First-principles data

| compound | case | theory | quadrupole coupling eQVzz/h of ⁶⁹Ga [MHz] | net spin on the atom (in its Voronoi cell) [electrons] |
|---|---|---|---|---|
| wurtzite GaN | defect pair of zinc replacing gallium and zinc replacing gallium (Zn$_{\mathrm{Ga}}$–Zn$_{\mathrm{Ga}}$), charge -1, spin 1/2, about Cs symmetry, nucleus: Ga with 4 N at 1.93 to 1.96 Å, 4.91 Å from the atom with the most spin, mean of 2 alike | PBEsol on HSE06 geometries | -6.01 | 0.004 |
| monoclinic Ga$_{2}$O$_{3}$ | silver replacing gallium (Ag$_{\mathrm{Ga}}$), charge +1, spin 1/2, on the Ga site with 6 O at a mean 2.00 Å, about C1 symmetry, nucleus: Ga with 4 O at 1.83 to 1.85 Å, 1.85 Å from the atom with the most spin | r2SCAN on HSE06 geometries | 12.5 | 0.001 |